Simulation summary

Within r2SCAN, trigonal BaLaZn2Si2 (P-3m1) is found to have an electron-phonon resistivity at 300 K of 89.9 μΩ·cm.
Within r²SCAN0, monoclinic SrHfV2O8 (C2/m) (+1.5% [001] uniaxial strain, lateral dimensions fixed) is found to have a theoretical Eg (direct) of 5.724 eV.
orthorhombic ordered Ga0.5Al0.5N (Pmmn) ((100) biaxial strain, ε = -3%) was studied in HSE06, where its theoretical energy band gap equals 3.65 eV.
cubic WMn2Ga (Fm-3m) was studied in HSE06, where its magnetic moment per atom equals 1.41 μ_B/atom.
Within r²SCAN+rVV10, HfSeTe (P3m1) (at 3 GPa) (remark: without LO-TO splitting) is found to have a highest Γ-point phonon frequency of 213 cm-1.
TaCo2Ga (Fm-3m) (-2.4% biaxial strain in the (001) plane) was studied in HSE06, where its D(E) averaged from about 0.2 eV below to about 0.2 eV above EF equals 0.166 states/eV per atom, its spin polarization near the Fermi level equals 56.83 %, its largest single-site spin moment (m_max) equals 1.328 μB, its strain energy equals 13.76 meV atom⁻¹ and its direction-averaged in-plane stress σip (positive for tension) equals -7.182 GPa.
tetragonal KNaAl2Si2 (P4mm) was studied in LAK (remark: doubtful: it includes the strain energy of another functional's geometry), where its formation enthalpy equals -0.10 eV/atom.
rhombohedral RbSe3Br (R3m) was studied in PBEsol, where its formation enthalpy equals -0.40 eV/atom.
ringwoodite (dimagnesium silicate) ((001) biaxial strain, ε = -3.6%) was studied in r2SCAN, where its strain energy equals 32.39 meV atom⁻¹ and its direction-averaged in-plane stress σip (positive for tension) equals -16.48 GPa.
Within r²SCAN+D3(BJ), monoclinic dialuminum trisulfide (C2/m) ((001) biaxial strain, ε = -3%) is found to have a cell length a of 12.94 Å, a b-axis lattice constant of 3.568 Å, a c lattice constant of 9.317 Å, a mass density of 2.340 g/cc, a mean NN distance of 2.195 Å and a minimum first-shell coordination distance d_min of S of 2.156 Å. Experiment gives unstrained Al2S3 (phase not stated) a density of 2.33 g/cm³ (single crystal, X-ray density, X-ray diffraction).
rhombohedral CaPdAgZn (R3m) was studied in PBEsol, where its lowest Γ-point phonon frequency excluding acoustic modes (imaginary reported as negative) equals 75.71 cm-1, its phonon resistivity ρph perpendicular to c at T = 300 K equals 6.728 μΩ·cm, its phonon-induced electrical resistivity in the c direction at 300 K equals 17.40 μΩ·cm, its electron-phonon coupling strength λ equals 0.309 and its electronic mean free path ℓ at 300 K equals 13.42 nm.
3R-niobium(IV) selenide (R3m) was studied in optB88-vdW, where its lowest Γ-point phonon frequency excluding acoustic modes (imaginary reported as negative) equals 123.8 cm-1.
orthorhombic Ta3TiCo2 (Fmm2) was studied in vdW-DF3-opt2, where its D(E) averaged from about 0.4 eV below to about 0.4 eV above EF equals 1.031 states/eV per atom and its energy relative to the composition-weighted average of Ta2Co and Ti2Co in their I4/mcm forms equals 4.018 meV atom⁻¹.
tetragonal CoAl3 (P4/mmm) was studied in PET-OMat-S (machine-learned potential) (remark: without LO-TO splitting), where its highest Γ-point phonon frequency equals 296 cm-1.
Cu2GeTe3 (Imm2) was studied in r2SCAN, where its mean atomic volume equals 26.8 Å^3/atom.
tetragonal Ga5NAs4 (I-4m2) was studied in r2SCAN, where its mean atomic volume equals 20.0 Å^3/atom.